{"compound": "4H-SiC", "space_group": "P63mc", "system": "O on C's site next to a vacancy of C, on the hexagonal site of C and the quasi-cubic site of C, net spin 1 μB at charge +3 and 0 μB at charge +2", "method": "DD-r2SCAN", "remark": "one charge is never the lowest (negative U); the pair isn't bound at some charges; such values missed their lab check", "vertical emission energy for radiative capture of an electron by the defect in charge state +3 [eV]": 2.47, "vertical hole photoionization energy of the defect in charge state +3 [eV]": 1.03}
{"compound": "sapphire (alumina)", "system": "Hᵢ-Hf_Al associate, net magnetization 1 μB (q = +1), 0 μB (q = 0)", "method": "DD-r2SCAN", "remark": "one charge is never the lowest (negative U); such values missed their lab check", "vertical emission energy for radiative capture of an electron by the defect in charge state +1 [eV]": 4.02, "optical ionization energy (vertical) for electron detrapping from charge 0 [eV]": 7.79, "classical (Franck-Condon) emission energy for radiative hole capture at charge 0 [eV]": 2.36, "vertical hole photoionization energy of the defect in charge state +1 [eV]": 6.12}
{"compound": "rutile (titanium dioxide)", "system": "Os_Ti, net magnetization 1 μB (q = -1), 0 μB (q = -2)", "method": "DFT-r2SCAN", "remark": "the spin is unsure; depends on the cell's size; the host also self-traps holes; such energies were too low in their lab check", "classical (Franck-Condon) emission energy for radiative hole capture at charge -2 [eV]": 1.71}
{"compound": "monoclinic gallium oxide", "system": "Sb_Ga, 6-fold O-coordinated Ga site, mean distance 2.00 Å, total magnetic moment 1 μB for q = +1 and 0 μB for q = 0", "method": "HISS", "remark": "one charge is never the lowest (negative U); the host also self-traps holes; such values missed their lab check", "classical (Franck-Condon) emission energy for radiative hole capture at charge 0 [eV]": 2.56, "vertical hole photoionization energy of the defect in charge state +1 [eV]": 5.30}